Simulation summary

When MoO2Cl2 adsorbed on a full inhibitor layer of (dimethylamino)trimethylsilane (bound by SiMe3(NMe2) + F* → C2H6N* + SiC3H9F; 2.5 per nm²), less one molecule per cell, on amorphous HfO2 with 6.7 F per nm² (1.19 nm² cell) is calculated with r2SCAN+rVV10 (remark: not checked against measurements; one patch of a glass that a learned potential made; the slab has a lower form), the molecular adsorption energy (negative if bound) is -1.43 eV.
When the reaction Mo(CO)6 → Mo(CO)5* + CO* at a full inhibitor layer of trimethoxy(phenyl)silane (bound by SiPh(OMe)3 → SiC9H13O3* + ½ H2; 1.3 per nm²), less one molecule per cell, on bare W(110) (1.48 nm² cell) is calculated with r2SCAN+rVV10 (remark: not checked against measurements), the reaction energy (from the separated reactants to the adsorbed products) is -5.72 eV.